Computed values

1. gaseous borane (BH3), B atom (bonded to 3 H), gas phase, single molecule: all-electron r2SCAN ΔSCF on r2SCAN+rVV10 geometries XPS chemical shift of B 1s vs. B bonded to 3 Cl in BCl3(g) -2.12 eV
2. 4H-carborundum, B substituting for C next to Cl substituting for C, 4H polytype, charge +2, on the C site with 4 Si at 1.88 to 1.90 Å and the C site with 4 Si at 1.89 Å, atom: B with 4 Si at 1.85 to 1.94 Å, part of the defect: HSE06 ΔSCF on r2SCAN geometries (remark: such values missed their lab check, which had only other elements) B 1s binding energy minus that of boron substituting for silicon in charge state -1 -2.54 eV
3. adsorbate-free CoSi2(111) cut to expose an intact Si-Co-Si sandwich layer, B atom (bonded to 3 H, and to Si and Co of the surface) of intact adsorbed BH3, at a coverage of 0.91/nm²: RPBE ΔSCF on r2SCAN+rVV10 geometries (remark: not checked against measurements) shift in B 1s core ionisation energy (binding energy plus adsorbate-free surface work function) relative to boron attached to 3 H in BH3 gas -5.56 eV